Calculated properties

Calculations on an unsupported (111) film with a thickness of 1.84 nm, made of cobalt disilicide in Fm$\bar{3}$m, no. 225 (18 atomic layers thick, terminated on each side by Si 0.77 Å above the next Co plane before relaxation, ordered top-side H adsorption at 8.2×10¹⁴ atoms/cm², [10$\bar{1}$] transport at 300 K) with PBEsol on rescaled r2SCAN geometries (remark: not checked against measurements) yield a width-normalized ballistic conductance of 16.2 G₀/nm, an area-specific ballistic conductance G$_{bal}$/A of 0.680 ×10¹⁵ S/m², a bulk-normalized ballistic conductance per area of 0.846, a σ/σ$_{bulk}$ (same constant τ) of 0.659 and a ballistic conductance ratio G/G$_{clean}$ (same crystallographic direction) of 0.838.